Calculated properties

Task: estimate the MACE-MPA-0 (machine-learned potential) result for NbTaGe (I4/mmm, No. 139).
Answer: lowest optical phonon at the zone centre (negative if imaginary) 74.84 cm⁻¹

Q: What does MACE-MPA-0 (machine-learned potential) give for Zn4BiSe2Cl (I4/mmm)?
A: The lowest optical phonon at the zone centre (negative if imaginary) is -47.41 cm⁻¹.

Q: What does MACE-MPA-0 (machine-learned potential) give for MnPd5 (Cmmm)?
A: The lowest optical phonon at the zone centre (negative if imaginary) is 107.2 cm⁻¹.

Task: estimate the HSE06 result for V2MoSi2 (P4/mbm).
Answer: lowest optical phonon at the zone centre (negative if imaginary) 133.5 cm⁻¹

Task: estimate the PET-OMat-S (machine-learned potential) result for Ti3WO8 (Immm).
Answer: lowest optical phonon at the zone centre (negative if imaginary) -79.09 cm⁻¹

Task: estimate the PBEsol result for AuRhS2 (P2/c, No. 13).
Answer: lowest optical phonon at the zone centre (negative if imaginary) 57.32 cm⁻¹

Task: estimate the LDA result for tetragonal CHN.
Answer: lowest optical phonon at the zone centre (negative if imaginary) 269.1 cm⁻¹

Task: estimate the PET-OMat-S (machine-learned potential) result for Nb4VRh5 (P4/mmm, No. 123).
Answer: lowest optical phonon at the zone centre (negative if imaginary) 52.80 cm⁻¹

Q: What does PBEsol give for La2Si2O7 (C2/m)?
A: The lowest optical phonon at the zone centre (negative if imaginary) is 49.48 cm⁻¹.

Q: What does MACE-MPA-0 (machine-learned potential) give for Co3PtNi4 (P4/mmm, No. 123)?
A: The lowest optical phonon at the zone centre (negative if imaginary) is 68.70 cm⁻¹.

Task: estimate the PET-OMat-S (machine-learned potential) result for BeZn6S7 (R3m).
Answer: lowest optical phonon at the zone centre (negative if imaginary) 39.70 cm⁻¹

Q: What does PET-OMat-S+D3(BJ) (machine-learned potential) give for C13H10N4S5 (C2, No. 5) (at 2 GPa)?
A: The lowest optical phonon at the zone centre (negative if imaginary) is -35.34 cm⁻¹.

Task: estimate the MACE-MPA-0 (machine-learned potential) result for KAlSnPbO6 (R3, No. 146).
Answer: lowest optical phonon at the zone centre (negative if imaginary) 121.3 cm⁻¹

Q: What does r2SCAN give for Au3Ni4In2 (C2/m, No. 12)?
A: The lowest optical phonon at the zone centre (negative if imaginary) is 52.72 cm⁻¹.

Q: What does PET-OMat-S (machine-learned potential) give for Ru4Ni3 (I4/mmm, No. 139)?
A: The lowest optical phonon at the zone centre (negative if imaginary) is 81.92 cm⁻¹.

Q: What does r2SCAN give for GaSeTe (P1, No. 1)?
A: The lowest optical phonon at the zone centre (negative if imaginary) is 48.87 cm⁻¹.

Task: estimate the PBEsol result for Hf3PdO (Cmcm, No. 63).
Answer: lowest optical phonon at the zone centre (negative if imaginary) 61.72 cm⁻¹

Task: estimate the PBEsol result for Li2PbSi (F-43m, No. 216).
Answer: lowest optical phonon at the zone centre (negative if imaginary) 134.7 cm⁻¹

Q: What does EAM (force field) give for Fe4Co3Pt2 (Imm2)?
A: The lowest optical phonon at the zone centre (negative if imaginary) is 89.72 cm⁻¹.

Q: What does PBEsol give for K2Ru4As3P (Amm2, No. 38)?
A: The lowest optical phonon at the zone centre (negative if imaginary) is 97.04 cm⁻¹.

Q: What does MACE-MPA-0 (machine-learned potential) give for IrGe2 (Fm-3m, No. 225)?
A: The lowest optical phonon at the zone centre (negative if imaginary) is 154.0 cm⁻¹.

Task: estimate the PBEsol result for a two-dimensional structure of Cs2O.
Answer: lowest optical phonon at the zone centre (negative if imaginary) 50.21 cm⁻¹

Task: estimate the LDA result for CdMnTe2 (R3m, No. 160) (remark: not the ground state).
Answer: lowest optical phonon at the zone centre (negative if imaginary) 30.67 cm⁻¹

Task: estimate the r2SCAN result for In3GaP4 (Amm2).
Answer: lowest optical phonon at the zone centre (negative if imaginary) 55.63 cm⁻¹